First-principles data

CH₃C(CH₂)C(CH₂)CH₂(ads) → CH₃C(CH)C(CH₂)CH₂(ads) + H(ads) on the Ru(101̄5) surface / r2SCAN+rVV10//rev-vdW-DF2 (remark: not checked against measurements) / reaction energy (each species adsorbed separately): -0.16 eV